| formula | system | method | remark | Al 2p3/2 core-level shift with respect to the substrate line [eV] |
|---|---|---|---|---|
| bare a-Al2O3 | surface Al atom (bonded to 3 O, and to S of the adsorbate; level with the adsorbate-free surface's top heavy atom) beside reacted H2S (split into SH (on Al) and H (on O)), θ = 0.90 nm⁻² | PBEsol ΔSCF on r2SCAN+rVV10 geometries | its lab check passed, but had no case like this; one small patch, and a learned potential made the glass; other products may be lower | -0.36 |